Within PET-OMat-S (machine-learned potential), Au7Ag3 (space group C2/m) is found to have a K_0 of 120 GPa.
Within GGA-PBEsol, Ta2NbSbO10 (space group Pm) is found to have a K_0 of 25 GPa.
MnIr3Al2 (space group P-3m1) was studied in GGA-PBEsol, where its K_0 equals 249 GPa.
Within PET-OMAD-S (machine-learned potential), Y2Pt6P (space group R-3m) is found to have a K_0 of 185 GPa.